Simulation summary

compound; symmetry; system; functional; mean isomer shift δ with respect to CaSnO₃ or SnO₂ [mm/s]
triclinic SnKO₂; P-1; 119Sn Mössbauer resonance; r2SCAN; 1.38
Ag12AlSn3; P4/mmm; 119Sn Mössbauer spectrum; r2SCAN; 2.13
Ba3In3Sn8; Immm; 119Sn Mössbauer spectrum; r2SCAN; 2.54
rhombohedral Sn₄AgSe₈; R-3m; 119Sn Mössbauer resonance; r²SCAN+rVV10; 1.76
orthorhombic Sn₂Pt₂TaY; Pmn2₁; 119Sn Mössbauer resonance; r2SCAN; 1.53
tetragonal Sn₆MgBa; P4/mmm; 119Sn Mössbauer resonance; r2SCAN; 2.37
Ba2MgIn3Sn4; P-4m2; 119Sn Mössbauer spectrum; r2SCAN; 2.19
hexagonal Sn₄P₃O₁₂; P6₃; 119Sn Mössbauer resonance; r2SCAN; 2.98
tetragonal Sn₃Rh₄MgY₂; P-4m2; 119Sn Mössbauer resonance; r2SCAN; 1.60
monoclinic Sn₃Nb₂Ti₄C₃; C2/c; 119Sn Mössbauer resonance; r2SCAN; 1.99
orthorhombic Sn₄Ag₄Pr₃; Immm; 119Sn Mössbauer resonance; r2SCAN; 1.78
monoclinic Sn₃Zr₂; C2/m; 119Sn Mössbauer resonance; r2SCAN; 2.04